compound; space group; case; functional; remark; result
MgH₂CdO₂Cl₂; #156; -; WC; without LO-TO splitting; highest Γ-point phonon frequency 3476 1/cm
Ti3Sn; Pm-3n; -; PET-OMAD-S (machine-learned potential); without LO-TO splitting; highest Γ-point phonon frequency 272 1/cm
InCa₂KCl₆; #146; -; PBEsol; doubtful; hole effective mass mh* harmonically averaged over directions 2.910 mₑ
Al₃B₃As₄Sb₂; #156; -1.5% (0001) biaxial strain; r2SCAN+SOC; -; average volume per atom 19.5 A^3/atom